Q: What does PBEsol give for ZrNb2WC4 (space group R3m, rhombohedral)?
A: The second-order elastic constant C33 is 549.1 GPa, the second-order elastic constant C44 is 248.3 GPa, the Poisson's ratio ν_H in the Hill approximation is 0.226, the v_L (polycrystal) is 7.946 km/s, the polycrystalline transverse sound velocity is 4.731 km/s and the Debye temperature from elastic constants is 697.8 K.

Task: estimate the PBEsol result for Zr6CSb (space group R-3).
Answer: second-order elastic constant C33 196.4 GPa, second-order elastic constant C44 46.70 GPa, Poisson's ratio ν_H in the Hill approximation 0.300, v_L (polycrystal) 5.065 km/s, polycrystalline transverse sound velocity 2.705 km/s and Debye temperature from elastic constants 330.0 K

Task: estimate the PBEsol result for TiBi2ScO6 (space group R3, rhombohedral).
Answer: second-order elastic constant C33 143.8 GPa, second-order elastic constant C44 62.68 GPa, Poisson's ratio ν_H in the Hill approximation 0.352, v_L (polycrystal) 4.797 km/s, polycrystalline transverse sound velocity 2.294 km/s and Debye temperature from elastic constants 329.6 K

Task: estimate the rev-vdW-DF2 result for RbPb2F5 (space group I4/mmm).
Answer: second-order elastic constant C33 31.71 GPa, second-order elastic constant C44 7.45 GPa, Poisson's ratio ν_H in the Hill approximation 0.283, v_L (polycrystal) 2.721 km/s, polycrystalline transverse sound velocity 1.498 km/s and Debye temperature from elastic constants 187.4 K

Q: What does PBEsol give for VCr7 (space group I4/mmm) (at 6 GPa)?
A: The second-order elastic constant C33 is 557.0 GPa, the second-order elastic constant C44 is 103.0 GPa, the Poisson's ratio ν_H in the Hill approximation is 0.305, the v_L (polycrystal) is 7.816 km/s, the polycrystalline transverse sound velocity is 4.138 km/s and the Debye temperature from elastic constants is 617.4 K.

Q: What does r2SCAN give for Pd2NiSn (space group P4/nmm, tetragonal)?
A: The second-order elastic constant C33 is 195.8 GPa, the second-order elastic constant C44 is 72.29 GPa, the Poisson's ratio ν_H in the Hill approximation is 0.379, the v_L (polycrystal) is 4.623 km/s, the polycrystalline transverse sound velocity is 2.043 km/s and the Debye temperature from elastic constants is 279.1 K.

Task: estimate the vdW-DF result for LiCuSO4 (space group I-4).
Answer: second-order elastic constant C33 61.41 GPa, second-order elastic constant C44 19.19 GPa, Poisson's ratio ν_H in the Hill approximation 0.364, v_L (polycrystal) 4.647 km/s, polycrystalline transverse sound velocity 2.150 km/s and Debye temperature from elastic constants 304.0 K

Task: estimate the r2SCAN result for MgCdHg2Se4 (space group R3m, rhombohedral).
Answer: second-order elastic constant C33 79.13 GPa, second-order elastic constant C44 13.07 GPa, Poisson's ratio ν_H in the Hill approximation 0.365, v_L (polycrystal) 3.370 km/s, polycrystalline transverse sound velocity 1.555 km/s and Debye temperature from elastic constants 170.6 K

Task: estimate the r2SCAN result for LuScSb (space group I4/mmm, tetragonal).
Answer: second-order elastic constant C33 155.4 GPa, second-order elastic constant C44 40.32 GPa, Poisson's ratio ν_H in the Hill approximation 0.263, v_L (polycrystal) 4.158 km/s, polycrystalline transverse sound velocity 2.357 km/s and Debye temperature from elastic constants 268.6 K

Q: What does HSE06 give for HfGeO4 (space group I-4m2, tetragonal) (at the lattice parameters of TiGeO4)?
A: The second-order elastic constant C33 is 346.8 GPa, the second-order elastic constant C44 is 6.73 GPa and the Poisson's ratio ν_H in the Hill approximation is 0.442.

Q: What does r2SCAN give for Lu4FeMg3 (space group P4/mmm, tetragonal) (at the lattice parameters of Lu4FeZn3)?
A: The second-order elastic constant C33 is 107.2 GPa, the second-order elastic constant C44 is 66.17 GPa, the Poisson's ratio ν_H in the Hill approximation is 0.313, the v_L (polycrystal) is 4.122 km/s, the polycrystalline transverse sound velocity is 2.150 km/s and the Debye temperature from elastic constants is 265.1 K.

Q: What does HSE06 give for Ru4PdGa5 (space group P4/mmm, tetragonal)?
A: The second-order elastic constant C33 is 347.9 GPa, the second-order elastic constant C44 is 93.13 GPa, the Poisson's ratio ν_H in the Hill approximation is 0.293, the v_L (polycrystal) is 5.734 km/s, the polycrystalline transverse sound velocity is 3.104 km/s and the Debye temperature from elastic constants is 431.9 K.

Task: estimate the HSE06 result for Y3CoAl3Si2 (space group P-62m, hexagonal).
Answer: second-order elastic constant C33 194.9 GPa, second-order elastic constant C44 109.4 GPa, Poisson's ratio ν_H in the Hill approximation 0.185, v_L (polycrystal) 6.768 km/s, polycrystalline transverse sound velocity 4.208 km/s and Debye temperature from elastic constants 520.6 K

Task: estimate the PBEsol result for CrSi2-type TaGe2.
Answer: second-order elastic constant C33 425.0 GPa, second-order elastic constant C44 107.9 GPa, Poisson's ratio ν_H in the Hill approximation 0.215, v_L (polycrystal) 5.311 km/s, polycrystalline transverse sound velocity 3.201 km/s and Debye temperature from elastic constants 419.8 K

Q: What does PBEsol give for CoPdSi (space group P4/nmm)?
A: The second-order elastic constant C33 is 339.8 GPa, the second-order elastic constant C44 is 72.43 GPa, the Poisson's ratio ν_H in the Hill approximation is 0.346, the v_L (polycrystal) is 5.999 km/s, the polycrystalline transverse sound velocity is 2.909 km/s and the Debye temperature from elastic constants is 420.9 K.

Q: What does r2SCAN give for CoGe4 (space group P3121, trigonal) (at the lattice parameters of RuGe4)?
A: The second-order elastic constant C33 is 159.6 GPa, the second-order elastic constant C44 is 47.93 GPa, the Poisson's ratio ν_H in the Hill approximation is 0.189, the v_L (polycrystal) is 4.532 km/s, the polycrystalline transverse sound velocity is 2.806 km/s and the Debye temperature from elastic constants is 355.4 K.

Task: estimate the rVV10 result for PdTeSe (space group P-3m1, trigonal).
Answer: second-order elastic constant C33 67.53 GPa, second-order elastic constant C44 13.04 GPa and Poisson's ratio ν_H in the Hill approximation 0.354

Task: estimate the r2SCAN result for CsK5P2 (space group P3m1, trigonal).
Answer: second-order elastic constant C33 29.30 GPa, second-order elastic constant C44 4.93 GPa, Poisson's ratio ν_H in the Hill approximation 0.322, v_L (polycrystal) 3.254 km/s, polycrystalline transverse sound velocity 1.667 km/s and Debye temperature from elastic constants 166.9 K

Task: estimate the r2SCAN result for SrCa3Mg4 (space group P4/mmm, tetragonal).
Answer: second-order elastic constant C33 35.80 GPa, second-order elastic constant C44 25.61 GPa, Poisson's ratio ν_H in the Hill approximation 0.227, v_L (polycrystal) 4.917 km/s, polycrystalline transverse sound velocity 2.922 km/s and Debye temperature from elastic constants 301.1 K

Q: What does r2SCAN give for MgH12TeO9 (space group R3, rhombohedral)?
A: The second-order elastic constant C33 is 41.44 GPa, the second-order elastic constant C44 is 10.07 GPa, the Poisson's ratio ν_H in the Hill approximation is 0.331, the v_L (polycrystal) is 4.715 km/s, the polycrystalline transverse sound velocity is 2.371 km/s and the Debye temperature from elastic constants is 383.1 K.

Q: What does HSE06+D3 give for InGaTe2 (space group P3m1, trigonal)?
A: The second-order elastic constant C33 is 15.39 GPa, the second-order elastic constant C44 is 5.34 GPa and the Poisson's ratio ν_H in the Hill approximation is -0.401.

Task: estimate the PBEsol result for Li3PS4 (space group I-42m, tetragonal).
Answer: second-order elastic constant C33 39.67 GPa, second-order elastic constant C44 19.28 GPa, Poisson's ratio ν_H in the Hill approximation 0.340, v_L (polycrystal) 5.139 km/s, polycrystalline transverse sound velocity 2.533 km/s and Debye temperature from elastic constants 316.6 K

Q: What does PBEsol give for Nb6CuP2 (space group P-62m, hexagonal)?
A: The second-order elastic constant C33 is 298.1 GPa, the second-order elastic constant C44 is 93.22 GPa, the Poisson's ratio ν_H in the Hill approximation is 0.379, the v_L (polycrystal) is 5.908 km/s, the polycrystalline transverse sound velocity is 2.606 km/s and the Debye temperature from elastic constants is 350.1 K.

Task: estimate the PBEsol result for Sc2FeAl4Sn2 (space group I4/mmm, tetragonal).
Answer: second-order elastic constant C33 181.9 GPa, second-order elastic constant C44 21.48 GPa, Poisson's ratio ν_H in the Hill approximation 0.301, v_L (polycrystal) 5.455 km/s, polycrystalline transverse sound velocity 2.911 km/s and Debye temperature from elastic constants 365.9 K